Computed values

## a free-standing (112) film of 4 cation layers cut from anatase (I41/amd) TiO2, bare
LDA on r2SCAN+rVV10 geometries results
remark: not checked against measurements; these methods wrongly put other TiO2 phases below rutile
excess energy over the rutile-type (P42/mnm) bulk crystal: 454.6 meV per cation
bulk energy difference ΔE (parent crystal minus P42/mnm rutile): -35.8 meV per cation